Within PET-OMat-S (machine-learned potential), CoPdNi₄ [P3m1] (uniaxially strained by +1.2% along [112̄0]) is found to have an energy relative to the unstrained cell of 1.144 meV/atom and a uniaxial stress, positive in tension of 2.588 GPa.